{"compound": "MgLa2BaO5", "space_group": "#71", "method": "r²SCAN", "energy separation between the two highest valence bands [eV]": 0.17}
{"compound": "ScPd9Bi2", "space_group": "P4/mmm", "method": "r²SCAN", "absorption cross section per unit volume of a small sphere in water from 400 to 700 nm [μm²/μm³]": 12, "absorption cross section per unit volume of a small sphere in water from 700 to 1350 nm [μm²/μm³]": 3.8}
{"compound": "Sr6ScAlB6O18", "space_group": "#148", "method": "r²SCAN", "magnitude of CQ(Sc) [MHz]": 7.62, "highest ν_NQR(Sc) [MHz]": 1.63, "electric field gradient Vzz at Al [×10²¹ V/m²]": -0.116, "EFG asymmetry (Al)": 0.00, "magnitude of CQ(Al) [MHz]": 0.411, "highest ν_NQR(Al) [MHz]": 0.123}
{"compound": "BiCuYb", "space_group": "#194", "method": "r²SCAN", "average Bader volume of Yb [Å^3]": 17.9, "average Bader volume of Cu [Å^3]": 18.7, "average Bader volume of Bi [Å^3]": 34.7}
{"compound": "Ga2Zn3Y", "space_group": "#12", "method": "r²SCAN", "average Bader volume of Y [Å^3]": 16.7, "average Bader volume of Zn [Å^3]": 16.2, "average Bader volume of Ga [Å^3]": 20.1}
{"compound": "Cu3PtCa3", "space_group": "#12", "method": "r²SCAN", "heat of formation [eV/atom]": -0.34}
{"compound": "Np2ONS", "space_group": "#156", "method": "r²SCAN", "magnetic moment at the N site [μ_B]": -0.19, "magnetic moment at the S site [μ_B]": -0.06}
{"compound": "NiRu2", "space_group": "Cmcm", "method": "r²SCAN", "average Bader volume of Ni [Å^3]": 10.3, "average Bader volume of Ru [Å^3]": 13.6}
{"compound": "orthorhombic sodium perchlorate", "method": "r²SCAN", "magnitude of CQ(Cl) [MHz]": 1.36, "highest ν_NQR(Cl) [MHz]": 0.715}
{"compound": "GaNiSm", "space_group": "#62", "method": "r²SCAN", "absorption cross section per unit volume of a small sphere in water from 400 to 700 nm [μm²/μm³]": 18, "absorption cross section per unit volume of a small sphere in water from 700 to 1350 nm [μm²/μm³]": 6.2}
{"compound": "Li2PbTiCl8", "space_group": "P-1", "method": "r²SCAN+rVV10", "nearest-neighbour Ti–Cl distance [Å]": 2.31, "nearest-neighbour Li–Cl distance [Å]": 2.33, "nearest-neighbour Pb–Cl distance [Å]": 2.82}
{"compound": "AgLuBaTeS2", "space_group": "#11", "method": "r²SCAN+rVV10", "average Bader volume of Ag [Å^3]": 19.8, "average Bader volume of Ba [Å^3]": 26.2, "average Bader volume of Lu [Å^3]": 14.2, "average Bader volume of Te [Å^3]": 37.3, "average Bader volume of S [Å^3]": 29.0}
{"compound": "Ba5Ge2Te2", "space_group": "#64", "method": "r²SCAN+rVV10", "effective mass of holes in the c direction [m_e]": 0.31, "hole effective mass along [010] [m_e]": 0.32}
{"compound": "AlNi2Mg3La2", "space_group": "#8", "method": "r²SCAN", "number of 3p electrons per aluminum atom in filled states": 2.6, "occupied Al 3p band center relative to the Fermi level [eV]": -2.22}
{"compound": "Cu3Mn3S8", "space_group": "R-3m", "method": "r²SCAN with spin–orbit coupling", "total spin magnetisation (μ₀M_spin) [T]": 0.40}
{"compound": "strontium yttrium oxide", "space_group": "#227", "method": "r²SCAN with spin–orbit coupling", "valence-band spin splitting [meV]": 0.00, "k-linear spin-splitting coefficient of the valence band [eV Å]": 0.00, "magnitude of the conduction-band spin splitting [meV]": 0.00, "CB spin-splitting coefficient α [eV Å]": 0.00}